DFT results

DFT-r2SCAN predicts that YMg2Rh4Sn in R-3m has an ε2^inter(0.5 eV) of 35, an ε2^inter(0.75 eV) of 44, an ε2^inter(1 eV) of 44, an ε2^inter(1.25 eV) of 30, an ε2^inter(1.5 eV) of 23 and an ε2^inter(2 eV) of 16.
DFT-r2SCAN predicts that MgMnAu2 in P4/mmm has an ε2^inter(0.5 eV) of 73, an ε2^inter(0.75 eV) of 38, an ε2^inter(1 eV) of 19, an ε2^inter(1.25 eV) of 16, an ε2^inter(1.5 eV) of 13 and an ε2^inter(2 eV) of 14.
DFT-r2SCAN predicts that BiSn8 in I4/mmm has an ε2^inter(0.5 eV) of 131, an ε2^inter(0.75 eV) of 47, an ε2^inter(1 eV) of 33, an ε2^inter(1.25 eV) of 28, an ε2^inter(1.5 eV) of 33 and an ε2^inter(2 eV) of 20.
DFT-r2SCAN predicts that SnRh4Sc5 in P4/mmm has an ε2^inter(3 eV) of 11 and an ε2^inter(5 eV) of 12.
DFT-r2SCAN predicts that InAuBa in P-62m has an ε2^inter(3 eV) of 12 and an ε2^inter(5 eV) of 4.9.
DFT-r2SCAN gives Al4ZnRh5 in P4/mmm an ε2^inter(3 eV) of 13 and an ε2^inter(5 eV) of 4.7.
DFT-r2SCAN predicts that La5CO4 in I4/m has an ε2^inter(0.5 eV) of 22, an ε2^inter(0.75 eV) of 6.8, an ε2^inter(1 eV) of 3.8, an ε2^inter(1.25 eV) of 2.7, an ε2^inter(1.5 eV) of 2.5 and an ε2^inter(2 eV) of 3.3.
DFT-r2SCAN gives Rh2NiTe2 in Ibam an ε2^inter(3 eV) of 13 and an ε2^inter(5 eV) of 6.6.